{"compound": "GeBi2Te4", "system": "2D sheet", "method": "HSE06 hybrid DFT", "remark": "doubtful", "ionization potential [eV]": 4.77}
{"compound": "CrCS", "space_group": "Pmn21", "system": "uniaxial strain ∥ [001]: -0.5%", "method": "r2SCAN meta-GGA", "calculated band gap [eV]": 0.00}
{"compound": "Mn2FeNi", "space_group": "P4/mmm", "method": "WC", "remark": "doubtful", "density of states within about 0.2 eV of the Fermi level [states/eV per atom]": 1.391, "mean Fermi velocity [10⁵ m/s]": 2.631}
{"compound": "SiCO4", "space_group": "C2", "system": "at 7.5 GPa", "method": "DFT (PBE)", "calculated band gap [eV]": 4.71}
{"compound": "TaMnCoAl", "space_group": "F-43m", "method": "rSCAN", "hole mass (harmonic mean over directions) [m_e]": 0.650}
{"compound": "Sc2AlN3", "space_group": "P-3m1", "method": "DFT (PBE)", "lowest optical phonon at the zone centre (negative if imaginary) [cm⁻¹]": 176.8}
{"compound": "NbSSe", "system": "2D sheet, uniaxially strained in-plane by +0.75%, normal to a shortest lattice vector", "method": "DFT (PBE)", "mean distance to the nearest neighbour [Å]": 2.526, "height between the outermost atoms [Å]": 3.227, "shortest distance from Nb to its first shell of neighbours [Å]": 2.477, "longest distance from Nb to its first shell of neighbours [Å]": 2.630, "transverse strain in the plane [%]": -0.262}
{"compound": "ScFe3Mn3Sn6", "space_group": "P6mm", "method": "DFT (PBE)", "net moment [μB per atom]": 1.07}